Calculated properties

1. orthorhombic Zr2TiVSi4 (Pmm2, no. 25), at 9 GPa: AM05 electronic density of states near the Fermi level (within about 0.2 eV) 0.490 states/eV per atom
2. orthorhombic LaYTe6 (Amm2, no. 38), +1% biaxial strain in the (001) plane: LDA (remark: doubtful) electronic density of states near the Fermi level (within about 0.2 eV) 0.302 states/eV per atom
3. bcc Ru: BLYP electronic density of states near the Fermi level (within about 0.2 eV) 2.206 states/eV per atom, Fermi velocity averaged over the Fermi surface 3.379 10⁵ m/s
4. trigonal PbGeCSe (P3m1, no. 156), on the lattice of PbSnCSe: PBE (remark: doubtful) electronic density of states near the Fermi level (within about 0.2 eV) 0.105 states/eV per atom
5. 2H-NbSe2, +0.5% biaxial strain in the (0001) plane: PBE+D3(BJ) electronic density of states near the Fermi level (within about 0.2 eV) 0.875 states/eV per atom, E(ε) − E(0) 0.501 meV atom⁻¹, average in-plane normal stress (+ tensile, − compressive) 0.982 GPa
6. hexagonal MoSbI (P-6m2, no. 187): LDA electronic density of states near the Fermi level (within about 0.2 eV) 1.078 states/eV per atom
7. orthorhombic ZrHf2TiSi4 (Pmm2, no. 25): r2SCAN (remark: doubtful: the k-mesh, or the interpolation on it, may be too coarse) electronic density of states near the Fermi level (within about 0.2 eV) 0.402 states/eV per atom
8. tetragonal Ti4Cu5Ni (P4/mmm, no. 123), on the lattice of Ti4Co5Ni: PBEsol (remark: doubtful) electronic density of states near the Fermi level (within about 0.2 eV) 1.002 states/eV per atom, largest local spin magnetic moment μ_spin 0.464 μB
9. α-WP2, +4.5% shear strain between [010] and [001]: PBEsol electronic density of states near the Fermi level (within about 0.2 eV) 0.251 states/eV per atom, E(ε) − E(0) 7.255 meV atom⁻¹, shear component of the stress tensor 3.484 GPa
10. CsCl-type YZn, at 4 GPa: PBE+SOC electronic density of states near the Fermi level (within about 0.2 eV) 1.131 states/eV per atom, Fermi velocity averaged over the Fermi surface 2.907 10⁵ m/s
11. trigonal AuAlTe2 (P3m1, no. 156): LDA electronic density of states near the Fermi level (within about 0.2 eV) 0.271 states/eV per atom, Fermi velocity averaged over the Fermi surface 3.349 10⁵ m/s
12. cubic GeNiSi (F-43m, no. 216): PBE electronic density of states near the Fermi level (within about 0.2 eV) 0.341 states/eV per atom, Fermi velocity averaged over the Fermi surface 7.732 10⁵ m/s
13. tetragonal NiAl3 (I4/mmm, no. 139): SCAN electronic density of states near the Fermi level (within about 0.2 eV) 0.485 states/eV per atom, Fermi velocity averaged over the Fermi surface 7.007 10⁵ m/s
14. Ca2Sn (P63/mmc): r2SCAN electronic density of states near the Fermi level (within about 0.2 eV) 0.095 states/eV per atom
15. tetragonal CdFeO2 (P4/mmm, no. 123), at 4.5 GPa: PW91+U electronic density of states near the Fermi level (within about 0.2 eV) 0.068 states/eV per atom, spin polarization ratio near the Fermi energy 64.21 %, largest local spin magnetic moment μ_spin 3.699 μB
16. orthorhombic LiAuCl2 (Amm2, no. 38): revPBE electronic density of states near the Fermi level (within about 0.2 eV) 0.081 states/eV per atom